Calculated properties

Compound	Case	Method	Remark	Result
Si-H cleavage by HF2⁻(aq) in Si(OH)F2-H	3 additional explicit water molecules, 1 M etchant, associative mechanism	r²SCAN-D4/SMD//B3LYP-D4	this method missed its lab check	effective activation Gibbs energy at 25 °C (maximum rise above the lowest preceding minimum, reactants and off-path minima included) 39.6 kJ mol⁻¹; log10(k_Eyring/s⁻¹) per bond at 25 °C with 1 mol/L etchant 5.8
wet-etch step in which aqueous F⁻ breaks the Ge-Si bond of the SiGe cluster model GeHF2-SiH3	explicit solvation by 3 further H2O, 1 mol dm⁻³ etchant, associative mechanism as an alternative to the lowest route found	PBE0-D3(BJ)/SMD//B3LYP-D4	this method missed its lab check; rough, as a constrained structure stands in for a saddle; ωB97M-V's barriers for Ge and SiGe are far above those from measured etch rates	largest free energy barrier at 25 °C measured from the reactants or any preceding minimum 150.2 kJ mol⁻¹
the aqueous cleavage of the Si-N bond of Si(NH2)2F-NHSiH3 (a cluster model of silicon nitride) by water	6 further explicit waters, in pure water, an alternative to the lowest path found, associative path	LC-ωPBE-D3(BJ)/SMD//B3LYP-D4	this method missed its lab check; ωB97M-V's Si-N barriers are far below those from measured etch rates	largest free energy barrier at 25 °C measured from the reactants or any preceding minimum 61.2 kJ mol⁻¹
wet-etch step in which aqueous H3O⁺ cleaves the Si-Si bond of the Si cluster model Si(SiH3)F2-SiH3 by acid hydrolysis	explicit solvation by 3 further H2O, 1 mol dm⁻³ etchant, associative mechanism as an alternative to the lowest route found	ωB97M-V/C-PCM//B3LYP-D4	this method missed its lab check; probably too high, as the hydronium must stay beside the bond	largest free energy barrier at 25 °C measured from the reactants or any preceding minimum 180.8 kJ mol⁻¹